We ran HISS+SOC on Ca$_{2}$Pt$_{3}$Sb (R$\bar{3}$m) and found that its computed band gap is 0.0 eV.

When Ta$_{2}$Co$_{3}$Ni (R$\bar{3}$m) is calculated with hybrid DFT (HSE06), the computed band gap is 0.0 eV.

We ran hybrid DFT (HSE06) on ordered Mg$_{0.75}$Zn$_{0.25}$Se$_{0.5}$Te$_{0.5}$ (C2) and found that its computed band gap is 2.9 eV.

We ran HSE06+D3(BJ) on bismuth selenobromide (P2$_{1}$/m) and found that its computed band gap is 1.7 eV. When BiSeBr (Pnma) is measured, the optical gap is 1.54 eV (light polarised E perpendicular to c).

When KBSiS$_{4}$ (I$\bar{4}$) is calculated with hybrid DFT (HSE06), the computed band gap is 4.6 eV.

When TiGeO$_{4}$ (Cmmm) (+1.5% uniaxial strain along [001], other dimensions held) is calculated with rMS-RPBEl, the computed band gap is 1.5 eV.

We ran hybrid DFT (HSE06) on Ba3Lu2O7 (I4/mmm) (+2% biaxial strain in the (110) plane, other dimensions held) and found that its computed band gap is 0.0 eV.

We ran hybrid DFT (HSE06) on Lu$_{2}$SbO$_{2}$ (I4/mmm) (on the lattice of La2SbO2) and found that its computed band gap is 0.0 eV.

When ordered CdSe$_{0.5}$Te$_{0.5}$ (Pmmn) is calculated with DFT (LDA), the computed band gap is 0.0 eV.

When rubidium niobate (R3m) (on the lattice of KNbO3) is calculated with DFT (PBEsol), the computed band gap is 2.1 eV.

When ZrCdAg2 (I-4m2) is calculated with HSE12s, the computed band gap is 0.0 eV.

When 3R-molybdenum disulphide (at 2 GPa) is calculated with DFT (LDA), the computed band gap is 0.5 eV.

When SnFe$_{2}$I$_{6}$ (C2/m) is calculated with PBEsol+DMFT, the computed band gap is 1.8 eV.

When ordered Si$_{0.5}$Sn$_{0.5}$ (P$\bar{6}$m2) (+1.6% biaxial strain in the (0001) plane) is calculated with hybrid DFT (HSE06), the computed band gap is 0.4 eV.

We ran hybrid DFT (HSE06) on Cd2Sn2AsP2Sb (C2) and found that its computed band gap is 0.6 eV.

We ran DFT (r2SCAN) on ordered Ga$_{0.4}$Al$_{0.6}$P$_{0.8}$As$_{0.2}$ (Imm2) (+1.2% biaxial strain in the (010) plane) and found that its computed band gap is 1.8 eV.

When Sr$_{6}$ZrO$_{8}$ (Fm$\bar{3}$m) (at 8 GPa) is calculated with DD-RSH-CAM, the computed band gap is 7.0 eV.

We ran DSH on YScInN3 (I4mm) (-0.8% biaxial strain in the (001) plane) and found that its computed band gap is 1.9 eV.

When ScZrSi$_{2}$P$_{2}$ (P4mm) (on the lattice of ScZrSi2As2) is calculated with hybrid DFT (HSE06), the computed band gap is 0.0 eV.

We ran hybrid DFT (HSE06) on CsCl2 (I4/mmm) and found that its computed band gap is 3.4 eV.

When β-germanium nitride (P6$_{3}$/m) is calculated with hybrid DFT (HSE06), the computed band gap is 3.8 eV.

When paraguanajuatite (bismuth(III) selenide) (-4.5% uniaxial strain along [0001]) is calculated with HSE06+D3(BJ), the computed band gap is 0.4 eV. Experiment gives unstrained Bi2Se3 (tetradymite, R-3m) a band gap of 0.27 eV (298 K).

When VCu (Pm$\bar{3}$m) is calculated with rSCAN, the computed band gap is 0.0 eV.

When InGa4N4Sb (R3m) is calculated with HISS, the computed band gap is 0.0 eV.